Computed values

Si–N bond cleavage by HF together with H3O⁺ in the silicon nitride cluster model Si(NHSiH3)2(NH2)-NHSiH3 in aqueous solution, 3 further explicit waters, etchant at 1 mol/L, its parts already together, associative path by ωB97M-V/C-PCM//B3LYP-D4 (remark: this method missed its lab check; probably overstates the barrier, as another protonated group would leave first; ωB97M-V's Si-N barriers are far below those from measured etch rates) => Gibbs free energy of activation ΔG‡ at 25 °C for the greatest climb from the reactants or any previously reached minimum 31.1 kJ mol⁻¹, log10 of the Eyring rate constant per bond (s⁻¹) at 25 °C and 1 M preassociated etchant 7.4
hydroxylated monoclinic HfO2(-111) surface (2.3 terminal OH/nm², 2.3 bridging OH/nm²), C atom (in C8H13HfO; bonded to 3 H and C) of the adsorbed product of the step O-H* + Hf(MeCp)2Me(OMe) → O-Hf(MeCp)Me(OMe)* + MeCpH, coverage 0.76 per nm² by r2SCAN on r2SCAN+rVV10 geometries (remark: the product may have lower forms) => C Bader charge (ground state) 0.09 e, final-state Bader charge of C, including the core-hole charge -1.10 e, increase in the adsorbate's Bader electron population with the core hole (an overestimate of the charge transfer) 0.09
amorphous HfO2 between TiN(001) electrodes with 5.2 more O per nm², N atom (bonded to 6 Ti at 2.08 to 2.33 Å; 3.0 Å from the defect's centre; 2.1 Å into the electrode from the electrode's outer plane) at O on N's site (4.3 Å into the electrode from the electrode's outer plane) in a stack by PBEsol ΔSCF on r2SCAN geometries (remark: atoms' shifts narrowly missed their lab check; one small model of the interface; the stack has a lower, rebuilt form) => nitrogen 1s photoelectron binding energy Eb below the Fermi level, calibrated to one experimental reference line 397.23 eV, N 1s core-electron binding energy (CEBE) minus its mean inside the electrode without the defect -0.27 eV, initial-state component of the N 1s binding-energy shift, referenced to the average peak position inside the electrode in the defect-free structure -0.22 eV, screening term of ΔBE(N 1s) vs. avg. BE inside the electrode without the defect -0.05 eV
the gas-phase dissociative electron attachment e⁻ + SiFClI2 → SiFI2⁻ + Cl by r2SCAN-D4//ωB97X-D3(BJ) (remark: not checked against measurements) => thermochemical reaction threshold ΔE(0 K) 1.50 eV
amorphous Ga-Zn-O with Ga:Zn = 1:1, Zn atom (bonded to 4 O; 3.23 Å from the defect) at an O vacancy holding one H (charge -1; as H on metal; the missing O was bonded to 2 Ga and 1 Zn; nearest metals Ga at 1.9 Å, Zn at 1.9 Å, Ga at 2.4 Å, Zn at 3.2 Å and Ga at 3.3 Å) by r2SCAN (remark: such values missed their lab check; a learned potential made the glass; metals trap two of the electrons, and in HSE06 such forms are almost never as stable as charge +1) => zinc-67 quadrupolar coupling C_Q 27.4 MHz, ηQ 0.36
gaseous 1-dimethylamino-2-propanol (Hdmap), C atom (bonded to 3 H and N; one of 2 alike), isolated molecule by r2SCAN on r2SCAN+rVV10 geometries => C Bader charge (ground state) 0.51 e, final-state Bader charge of C, including the core-hole charge -0.75 e
gas-phase ion-pair formation e⁻ + AlH(iPr) → Al(iPr)⁺ + H⁻ + e⁻ by r2SCAN-D4//ωB97X-D3(BJ) (remark: not checked against measurements) => thermochemical reaction threshold ΔE(0 K) 8.56 eV
a-SiO2 slab with 4.1 surface OH per nm², tris(dimethylamino)silane adsorbed on a full inhibitor layer of (dimethylamino)trimethylsilane (bound by SiMe3(NMe2) + H* → SiC3H9* + C2H7N; 2.8 per nm²), less one molecule per cell,, 1.45 nm² cell by transition-state theory on HSE06-D3(BJ)//r2SCAN+rVV10 (remark: not checked against measurements; one patch of a glass that a learned potential made; the slab has a lower form; with estimated vibrations) => kB T² d ln k_des/dT for molecular desorption at 250 °C 0.65 eV, log10 of the molecular desorption rate constant in s⁻¹ at 150 °C 10.6, log10 of the molecular desorption rate constant in s⁻¹ at 250 °C 12.1, log10 of the molecular desorption rate constant in s⁻¹ at 350 °C 13.1
the gas-phase dissociative ionization e⁻ + MoHF3 → MoF3 + H⁺ + 2 e⁻ by r2SCAN-D4//ωB97X-D3(BJ) (remark: not checked against measurements) => thermochemical reaction threshold ΔE(0 K) 16.14 eV
one Re atom on free-standing monolayer h-BN with a six-atom hole (one ring) whose 6 rim atoms each carry one H by r2SCAN+rVV10 (remark: this method missed its lab check; a second code binds it more weakly; a lower state that displaces an atom of the sheet isn't counted) => Eb at the lowest-energy site, relative to the free atom (positive = bound) 0.45 eV
gaseous SiH2 by PBE0-D3(BJ) => dipole moment of the molecule, μ 0.16 D, energy of the highest-lying occupied molecular orbital -6.89 eV, computed E_LUMO − E_HOMO 3.77 eV, E_ZPVE 30.5 kJ mol⁻¹, S°(298 K) 208 J/(mol K), harmonic vibrational frequency of the most intense IR band 2042 1/cm
a-Si3N4 with NH2 and NH surface densities of 4.3 and 4.3 nm⁻², band of the wag of NH2 bonded to Si (one mode per cell), 1.2 nm² cell by PBEsol (remark: not checked against measurements; one small patch, and a learned potential made the glass; less sure, as it couples to atoms that were held) => out-of-plane IR intensity per cell 16 km/mol
reaction CHCCHCCHCHO* + O* → CHCCHCCHCO* + OH* on the Ru(0001) surface by RPBE//rev-vdW-DF2 => reaction barrier referenced to the separately adsorbed reactants 1.51 eV
bare TiN(100), surface Ti atom (bonded to 5 N, and to Cl of the adsorbate; 0.1 Å below the adsorbate-free surface's top heavy atom; one of 3 alike) beside intact adsorbed AlCl3, coverage 0.86 per nm² by RPBE ΔSCF on r2SCAN+rVV10 geometries (remark: its lab check passed, but had no case like this; its calibration, in a metal, may not carry over) => binding energy of the Ti 2p3/2 photoemission line (zero at the Fermi level, calibrated using one measured line) 454.79 eV
H at an interstitial site in amorphous In-Ga-Zn oxide (In:Ga:Zn = 1:3:6 at. ratio), 154-atom sample no. 7, Fermi level at the conduction band minimum, against ½H2 by HSE06 (relaxed in HSE06) (remark: a learned potential made the glass; not checked against measurements) => formation energy E^f[X^q] of the lowest-energy site, q = +1 -0.54 eV, defect formation energy at the lowest-energy site (q = -1, only the hydride counted for q = -1) 0.13 eV
an isolated pair of neutral Ir and Au atoms, lowest electronic state found, spin-unrestricted by scalar-relativistic r2SCAN => net number of unpaired electrons at 2 Å 2, net number of unpaired electrons at 2.2 Å 2, net number of unpaired electrons at 2.4 Å 2
W (Im-3m), free-standing 0.43 nm diameter [110] nanowire, 4 atoms per repeat, 300 K, current along the wire by RPBE on rescaled r2SCAN geometries (remark: not checked against measurements) => ballistic Landauer conductance 3.00 G₀, ballistic conductance per unit area 1.61 ×10¹⁵ S/m², ballistic conductance per unit area relative to bulk 1.96, electrical conductivity normalized to the bulk value for the same constant relaxation time 1.36
near-interface Ge dangling bond with three Ge back-bonds at GeO2/Ge(001) in model 2, 2.3 Å into the Ge from interface 1 by HSE06 (remark: one site in one model) => spin-only total magnetic moment of the supercell, charge state -1 0.00 μB, shortest bond length of the Ge atom, to Ge, charge state -1 2.459 Å, intrinsic atomic orbital (IAO) partial charge of Ge in charge state -1 -0.16 e
nitrided SiO2 on Si0.75Ge0.25(110) strained to Si, Si atom (bonded to 3 Si at 2.33 to 2.37 Å and 1 Ge at 2.43 Å; 2.8 Å into the Si0.75Ge0.25 from the interface) in a stack by HSE06 (remark: one small model of the interface) => net charge on Si from ground-state IAO population analysis -0.05 e
wurtzite GaN (No. 186), Ga-on-N antisite (GaN), net spin 2 μB at charge +2 and 3 μB at charge +1 by r2SCAN + one-dimensional multiphonon theory with HSE06 coupling (remark: the carrier changes its orbital on the way; other routes probably dominate; depends on where the coupling is taken; such values missed their lab check badly, and real capture can be far faster) => σn (direct multiphonon, 300 K, q = +2) 9.8e-19 cm²
hydroxylated wurtzite ZnO(0001) (5.6 bridging OH/nm²), N atom (in C6H18N3Sn; bonded to 2 C and Sn, and to Zn of the surface; one of 2 alike) of the adsorbed product of the step O-H* + Sn(NMe2)4 → O-Sn(NMe2)3* + HNMe2, coverage 0.92 per nm² by PBEsol ΔSCF on r2SCAN+rVV10 geometries (remark: not checked against measurements; the slab has an unscreened polarization field; the product may have lower forms) => N 1s core-level shift relative to N bonded to 2 C and Sn in gas-phase Sn(NMe2)4 -2.23 eV
surface reaction cyclo[C(CCHO)CCHCHCH](ads) → cyclo[C(CCH)CCHCHCH](ads) + O(ads) on Rh(211) by optB88-vdW//rev-vdW-DF2 (remark: not checked against measurements) => ΔE of reaction with adsorbates at infinite separation -0.20 eV
CTa (No. 225), vacancy-mediated Cu diffusion, on C's site, paired with a vacancy of C by RPBE on r2SCAN geometries (remark: the same calculation in r2SCAN missed its lab check) => Ea for diffusion at constant cv 2.57 eV
one H sitting in an O vacancy of amorphous Ga-Zn oxide having Ga:Zn = 2:1, charge 0, with H bonded to Ga at 1.63 Å, Ga at 1.84 Å, and 2.65 Å from the nearest O by r2SCAN (remark: a learned potential made the glass) => Bader charge on H -0.44 e